When AlPtW$_{3}$Mo$_{2}$Ti (space group No. 1) is calculated with MACE-MPA-0 (machine-learned potential), the shear sound speed (polycrystalline) is 2.857 km/s and the Debye characteristic temperature from elastic data is 380.6 K.
We ran MACE-MPA-0 (machine-learned potential) on Sn$_{2}$NbTa$_{3}$O$_{12}$ (space group No. 1) and found that its shear sound speed (polycrystalline) is 2.575 km/s and its Debye characteristic temperature from elastic data is 359.0 K.
When Zr6C2N3O (space group C2/m) is calculated with r2SCAN, the shear sound speed (polycrystalline) is 4.717 km/s and the Debye characteristic temperature from elastic data is 671.5 K.
When GaAlGeO$_{5}$ (space group No. 36) is calculated with MACE-MPA-0+D3(BJ) (machine-learned potential), the shear sound speed (polycrystalline) is 4.143 km/s and the Debye characteristic temperature from elastic data is 630.6 K.
When Ga$_{2}$Co$_{3}$ (space group No. 123) is calculated with r2SCAN (remark: doubtful), the shear sound speed (polycrystalline) is 3.091 km/s and the Debye characteristic temperature from elastic data is 453.8 K.
When AlGaSc$_{3}$N$_{5}$ (space group No. 44) is calculated with PBEsol, the shear sound speed (polycrystalline) is 5.433 km/s and the Debye characteristic temperature from elastic data is 822.2 K.
We ran HSE06 on Be6Mn8Si6O24SeS (space group P23) (remark: not the ground state) and found that its shear sound speed (polycrystalline) is 3.824 km/s and its Debye characteristic temperature from elastic data is 549.4 K.
When Co$_{2}$IrTi$_{3}$ (space group No. 123) is calculated with PBEsol, the shear sound speed (polycrystalline) is 2.532 km/s and the Debye characteristic temperature from elastic data is 358.0 K.
When CoRhIrRu$_{2}$ (space group No. 15) is calculated with PET-OMat-S (machine-learned potential), the shear sound speed (polycrystalline) is 3.441 km/s and the Debye characteristic temperature from elastic data is 478.5 K.
When In$_{4}$Au$_{8}$Zr$_{7}$Hf (space group No. 38) is calculated with r2SCAN, the shear sound speed (polycrystalline) is 2.270 km/s and the Debye characteristic temperature from elastic data is 277.2 K.
When NiPt$_{3}$Fe$_{4}$ (space group No. 123) is calculated with r2SCAN, the shear sound speed (polycrystalline) is 2.484 km/s and the Debye characteristic temperature from elastic data is 349.7 K.
We ran r2SCAN on MgHgZn2Se2S2 (space group Cm) and found that its shear sound speed (polycrystalline) is 2.076 km/s and its Debye characteristic temperature from elastic data is 242.3 K.
When HfZr5AlAs2 (space group Amm2) is calculated with r2SCAN, the shear sound speed (polycrystalline) is 3.025 km/s and the Debye characteristic temperature from elastic data is 367.9 K.
We ran PBEsol on AgBO$_{2}$ (silver metaborate) (space group No. 15) and found that its shear sound speed (polycrystalline) is 2.246 km/s and its Debye characteristic temperature from elastic data is 328.0 K.
When Cu$_{2}$NiCo$_{4}$ (space group No. 166) is calculated with PBEsol, the shear sound speed (polycrystalline) is 3.219 km/s and the Debye characteristic temperature from elastic data is 487.1 K.
When Mn$_{2}$WMoV$_{12}$ (space group No. 139) is calculated with PET-OMat-S (machine-learned potential), the shear sound speed (polycrystalline) is 2.034 km/s and the Debye characteristic temperature from elastic data is 290.1 K.
When SnHgLa$_{4}$AgMg (space group No. 47) is calculated with PBEsol, the shear sound speed (polycrystalline) is 1.578 km/s and the Debye characteristic temperature from elastic data is 172.7 K.
We ran r2SCAN on CdZn$_{2}$BeSeTe$_{3}$ (space group No. 8) and found that its shear sound speed (polycrystalline) is 2.077 km/s and its Debye characteristic temperature from elastic data is 230.0 K.
We ran r2SCAN on AlW$_{4}$Mo (space group No. 12) and found that its shear sound speed (polycrystalline) is 2.849 km/s and its Debye characteristic temperature from elastic data is 378.4 K.
We ran PET-OMat-S (machine-learned potential) on Mo$_{2}$V$_{3}$ZrGe$_{4}$ (space group No. 38) and found that its shear sound speed (polycrystalline) is 3.050 km/s and its Debye characteristic temperature from elastic data is 406.6 K.
When HgAg$_{2}$GeTe$_{3}$S (space group No. 1) is calculated with PET-OMAD-S (machine-learned potential), the shear sound speed (polycrystalline) is 1.319 km/s and the Debye characteristic temperature from elastic data is 144.2 K.
When Al$_{2}$NiCo$_{5}$Nb$_{4}$ (space group No. 38) is calculated with PBEsol, the shear sound speed (polycrystalline) is 3.363 km/s and the Debye characteristic temperature from elastic data is 477.8 K.
When Ag$_{4}$NbHf$_{3}$Ge$_{8}$ (space group No. 107) is calculated with PET-OMat-S (machine-learned potential), the shear sound speed (polycrystalline) is 2.161 km/s and the Debye characteristic temperature from elastic data is 275.2 K.
We ran r2SCAN on GaInFe$_{4}$Y$_{4}$ (space group No. 12) and found that its shear sound speed (polycrystalline) is 2.457 km/s and its Debye characteristic temperature from elastic data is 301.3 K.